compound	system	method	remark	Ea(from adsorbed state, 250 °C) in the Arrhenius rate law [eV]	log k (base 10, k in s⁻¹) for the surface reaction from the adsorbed state at 250 °C	common logarithm of the rate coefficient for the reverse process (per second) at 250 °C	log10 of the reaction probability per surface collision at 250 °C
amorphous SiO2 with 4.1 OH per nm²	reaction O-H* + InCp → O-In* + CpH (InCp = (cyclopentadienyl)indium) at a full inhibitor layer of (dimethylamino)trimethylsilane (bound by SiMe3(NMe2) + H* → SiC3H9* + C2H7N; 2.8 per nm²), 1.45 nm² cell, gas at 10 Pa	transition-state theory on optB88-vdW//r²SCAN+rVV10	not checked against measurements; one patch of a glass that a learned potential made; the slab has a lower form; with estimated vibrations	1.40	-0.4	1.2	-12.0